Simulation summary

ordered Cd0.25Hg0.5Zn0.25Te0.25S0.75 (Cm) by SOGGA11-X (remark: doubtful: it includes the strain energy of another functional's geometry) => alloy formation enthalpy from the Cm parent compounds CdHg2ZnTe4 and CdHg2ZnS4 63.40 meV/atom